DFT results

HfZrO₄ (010) surface (space group No. 7), d_slab = 5.3 Å
functional: DFT (PBE)
ionization energy: 7.22 eV